{"formula": "CsKMgBr4", "sg": "No. 11", "xc": "r2SCAN+rVV10 shifted to the HSE06 gap", "n∞": 1.67, "ε∞": 2.79, "index of refraction at 589 nm": 1.70, "long-wavelength Δn": 0.014, "optical anisotropy Δn (589 nm)": 0.015, "Abbe value": 38}
{"formula": "TlMn2InBr8", "sg": "No. 12", "xc": "r2SCAN+U+rVV10", "largest spin magnetic moment in an atom-centered sphere [μB]": 4.37}
{"formula": "CaIr(BO3)2", "sg": "No. 148", "xc": "r²SCAN", "first-order pressure coefficient of the electronic gap [meV/GPa]": -2.3, "calculated change in band gap per unit volumetric strain [eV]": 0.31, "calculated hydrostatic deformation potential of the lowest direct gap (dE/d ln V) [eV]": 0.03, "d ln M/d ln V": 0.29, "K [GPa]": 132}
{"formula": "Zn2FeAl3O8", "sg": "No. 166", "xc": "r2SCAN+U", "shear modulus G [GPa]": 101, "elastic modulus [GPa]": 259, "Poisson's ratio": 0.29, "D_calc [g/cm³]": 4.81, "K [GPa]": 203, "universal elastic anisotropy (AU)": 0.66}
{"formula": "UB2O6", "sg": "C2/c", "xc": "r2SCAN shifted to the HSE06 gap + spin-orbit coupling", "energy at which direct absorption first reaches 1 per micrometre [eV]": 4.48, "calculated blueshift of the absorption onset from the bandgap [eV]": 0.07, "energy at which direct absorption first reaches 10 per micrometre [eV]": 5.23, "direct contribution to the absorption coefficient at 589 nm [per μm]": 0.00, "theoretical maximum power conversion efficiency of a 0.5 μm thick solar cell from direct absorption [%]": 0.0}
{"formula": "NbW8", "sg": "No. 139", "xc": "r²SCAN", "absorptive part of the interband relative permittivity at 0.5 eV": 28, "absorptive part of the interband relative permittivity at 0.75 eV": 27, "absorptive part of the interband relative permittivity at 1 eV": 26, "absorptive part of the interband relative permittivity at 1.25 eV": 28, "absorptive part of the interband relative permittivity at 1.5 eV": 28, "absorptive part of the interband relative permittivity at 2 eV": 25}
{"formula": "TiVCrFe", "sg": "No. 99", "xc": "r²SCAN", "worst-axis ρ0λ [×10⁻¹⁶ Ω m²]": 11.0, "current spin polarization [%]": -17}
{"formula": "Ba3Mg2Sn9", "sg": "No. 71", "xc": "r²SCAN", "calculated SOC-corrected band gap [eV]": 0.00}
{"formula": "Ag2SiTe3", "sg": "No. 44", "xc": "r2SCAN+rVV10", "NN Si–Te separation [Å]": 2.48, "NN Ag–Te separation [Å]": 2.74}
{"formula": "CsUO3F", "sg": "P21/m", "xc": "r²SCAN", "r2SCAN gap without SOC [eV]": 2.34}
{"formula": "Y3AuC2", "sg": "No. 194", "xc": "r²SCAN", "intraband plasma frequency [eV]": 0.63, "√⟨v_F²⟩ [×10⁵ m/s]": 2.17, "ρ0 × λ [×10⁻¹⁶ Ω m²]": 306, "smallest principal plasma frequency [eV]": 0.37, "max. plasma freq. [eV]": 0.73, "resistivity–mean free path product along the best axis [×10⁻¹⁶ Ω m²]": 235}
{"formula": "Tl3La2YS6", "sg": "C2/m", "xc": "r²SCAN", "r2SCAN gap without SOC [eV]": 2.05}
{"formula": "HfV2Se6", "sg": "No. 12", "xc": "r2SCAN+rVV10", "formation energy from the elements [eV per atom]": -1.04}
{"formula": "NiAu2GeO4", "sg": "P2/m", "xc": "r2SCAN+U", "absolute value of the nuclear quadrupole coupling constant of germanium [MHz]": 40.9, "highest nuclear quadrupole resonance frequency of germanium [MHz]": 6.59}
{"formula": "SrCaCu2O4", "sg": "Amm2", "xc": "r²SCAN", "spacing between the uppermost valence band and the next one of like spin [eV]": 0.34}
{"formula": "Ca2NiO4", "sg": "I4/mmm", "xc": "r2SCAN+U", "bulk elastic modulus [GPa]": 135}
{"formula": "CsKNbSeS2", "sg": "P-1", "xc": "HSE", "calculated band-gap energy [eV]": 1.83}
{"formula": "HgAlF5", "sg": "No. 71", "xc": "r²SCAN", "NN Al–F separation [Å]": 1.78, "NN Hg–F separation [Å]": 2.18}
{"formula": "Na2Ag3F8", "sg": "No. 2", "xc": "HSE", "calculated minimum direct band gap [eV]": 2.78}
{"formula": "La8NiAg2", "sg": "No. 12", "xc": "r²SCAN", "intraband plasma frequency [eV]": 2.26, "√⟨v_F²⟩ [×10⁵ m/s]": 2.67, "ρ0 × λ [×10⁻¹⁶ Ω m²]": 27.8, "smallest principal plasma frequency [eV]": 1.99, "max. plasma freq. [eV]": 2.62, "resistivity–mean free path product along the best axis [×10⁻¹⁶ Ω m²]": 22.3}
{"formula": "Sr3Rh2Sn4", "sg": "No. 12", "xc": "r²SCAN", "absorption cross section per unit volume of a small sphere in water from 400 to 700 nm [μm²/μm³]": 20, "absorption cross section per unit volume of a small sphere in water from 700 to 1350 nm [μm²/μm³]": 6.8}
{"formula": "Li6LaPd2", "sg": "P4/mmm", "xc": "r²SCAN", "electric field gradient (EFG) Vzz at lanthanum nuclei [×10²¹ V/m²]": 5.68, "EFG asymmetry parameter η at the La site": 0.00, "absolute value of the nuclear quadrupole coupling constant of lanthanum [MHz]": 28.3, "highest nuclear quadrupole resonance frequency of lanthanum [MHz]": 6.06, "electric field gradient (EFG) Vzz at palladium nuclei [×10²¹ V/m²]": -10.1, "EFG asymmetry parameter η at the Pd site": 0.00}
{"formula": "In7IrVO8", "sg": "No. 216", "xc": "r²SCAN", "NN V–O separation [Å]": 1.80, "NN In–O separation [Å]": 2.11, "NN In–Ir separation [Å]": 2.56}
{"formula": "Ba2Mg2SnSi", "sg": "No. 99", "xc": "r²SCAN", "average Ba Bader charge [e]": 1.16, "average Mg Bader charge [e]": 1.45, "average Sn Bader charge [e]": -2.57, "average Si Bader charge [e]": -2.64}
{"formula": "PdCd2Ga", "sg": "No. 194", "xc": "r²SCAN", "real part of the dielectric constant at a wavelength of 633 nm": -4.3, "imaginary part of the relative permittivity at 633 nm": 30}
{"formula": "Rb2CaPuO6", "sg": "No. 225", "xc": "r²SCAN", "splitting between the lowest and second-lowest conduction bands [eV]": 1.04, "effective hole mass [m_0]": 6.9, "valence-band density-of-states effective mass [m_0]": 33, "effective density of states in the valence band at room temperature [cm^-3]": 4.7e+21, "splitting of the top two valence bands [eV]": 0.00}
{"formula": "Ni3Co3Te8", "sg": "No. 166", "xc": "r²SCAN", "shear modulus G [GPa]": 39.4, "elastic modulus [GPa]": 103, "Poisson's ratio": 0.31, "D_calc [g/cm³]": 7.71, "K [GPa]": 89.4, "universal elastic anisotropy (AU)": 0.07}
{"formula": "Y2ZnIn2", "sg": "No. 12", "xc": "r²SCAN", "magnetisation μ0M [T]": 0.053, "spin polarization ratio at the Fermi level [%]": 28}
{"formula": "KCdBr2Cl", "sg": "No. 11", "xc": "r2SCAN+rVV10", "K 3p orbital occupancy per atom": 6.0, "DOS-weighted average of E − E_VBM over occupied K 3p states [eV]": -11.67, "Cd 4d orbital occupancy per atom": 10, "DOS-weighted average of E − E_VBM over occupied Cd 4d states [eV]": -6.96, "Br 4p orbital occupancy per atom": 5.7, "DOS-weighted average of E − E_VBM over occupied Br 4p states [eV]": -1.40}
{"formula": "C18H18Cl2F4N2Pd", "sg": "No. 2", "xc": "r2SCAN+rVV10", "C11 [GPa]": 18.9, "C12 [GPa]": 11.5, "C13 [GPa]": 6.9, "C22 [GPa]": 23.4, "C23 [GPa]": 10.8, "C33 [GPa]": 24.1}
{"formula": "Ca2AlF8", "sg": "C2/m", "xc": "r²SCAN", "hole effective mass mh* at 3° from [001] [m_0]": 14, "mh* along b [m_0]": 16, "mh at 3° to the (100) plane normal [m_0]": 31}
{"formula": "BaAg6F12", "sg": "No. 166", "xc": "HSE", "calculated band-gap energy [eV]": 0.51}